r2SCAN+rVV10 run on free-standing θ-Al2O3(100) slab (C2/m) with 6 cation layers, Miller indices referred to a 11.8 × 2.9 × 5.6 Å cell, 2×1 surface cell, 1 H2O adsorbed per 33 Å² cell on each surface (remark: not checked against measurements; sensitive to the arrangement of H; the k-mesh can miss a band edge) finished: IP (average of both sides) = 5.84 eV, depth of the conduction band minimum below the vacuum level, averaged over both faces = 1.17 eV, theoretical band gap (counting any surface states) = 4.67 eV
r2SCAN+rVV10 run on a free-standing (001) film of 6 cation layers cut from monoclinic (P21/c) ZrO2, at -3% biaxial strain, bare (remark: the same calculation in HSE06 missed its lab check; the k-mesh can miss a band edge) finished: depth of the bulk valence band maximum below the average of the two surface vacuum levels = 7.95 eV
one-shot HSE06 on r2SCAN+rVV10 orbitals and geometries run on a free-standing (-101) film of 8 cation layers cut from monoclinic (P21/c) HfO2, with 1 × (O replaced by NH) on each face per 35 Å² cell (remark: not checked against measurements; sensitive to the arrangement of H; the k-mesh can miss a band edge) finished: IP (average of both sides) = 6.24 eV, depth of the conduction band minimum below the vacuum level, averaged over both faces = 1.41 eV, theoretical band gap (counting any surface states) = 4.83 eV
one-shot HSE06 on r2SCAN+rVV10 orbitals and geometries run on a free-standing (101) film of 6 cation layers cut from rutile (P42/mnm) GeO2, 2×1 cell, with 2 H2O taken up on each face per 46 Å² cell (remark: not checked against measurements; sensitive to the arrangement of H; the k-mesh can miss a band edge) finished: IP (average of both sides) = 8.19 eV, depth of the conduction band minimum below the vacuum level, averaged over both faces = 4.56 eV, theoretical band gap (counting any surface states) = 3.63 eV
one-shot HSE06 on r2SCAN+rVV10 orbitals and geometries run on a free-standing (011) film of 12 cation layers cut from polar orthorhombic (Pca21) Hf0.5Zr0.5O2, polar axis c, Hf and Zr in alternate planes, with 1 × (OH⁻ added on the positive face and H⁺ added on the negative face) per 37 Å² cell (remark: this method missed its lab check; sensitive to the arrangement of H; the k-mesh can miss a band edge) finished: bulk-referenced ionization potential of the positively polarized surface = 8.21 eV, ionization energy from the bulk VBM at the negative polar surface = 6.82 eV
one-shot HSE06 on r2SCAN+rVV10 orbitals and geometries run on isolated MgO(100) slab of 8 cation planes built from the B1 (Fm-3m) phase, double-sided adsorption, 1 NH3 per side per (2×2) cell of 35 Å² (remark: this method missed its lab check; sensitive to the arrangement of H; the k-mesh can miss a band edge) finished: depth of the bulk valence band maximum below the average of the two surface vacuum levels = 4.74 eV
r2SCAN+rVV10 run on vacuum-separated HfO2 (001) slab containing 6 cation layers and constructed from the monoclinic structure (space group P21/c), 2×1 cell, bare, doped with 1 Ti for Hf per 53 Å² cell, dopants in the outermost cation layer (remark: not checked against measurements; the k-mesh can miss a band edge) finished: ionization energy of the surface near the dopants = 7.41 eV, IP (far surface) = 7.38 eV, dopant-side electron affinity = 3.88 eV, electron affinity of the far surface = 3.85 eV, theoretical band gap (counting any surface states) = 3.53 eV
r2SCAN+rVV10 run on isolated slab of 6 cation layers cleaved from bulk brookite TiO2 parallel to (100), indexed with a = 9.2 Å, b = 5.4 Å, c = 5.1 Å, 1 × (O → NH) per 28 Å² on each surface (remark: the same calculation in HSE06 missed its lab check; sensitive to the arrangement of H; the k-mesh can miss a band edge) finished: depth of the bulk valence band maximum below the average of the two surface vacuum levels = 6.96 eV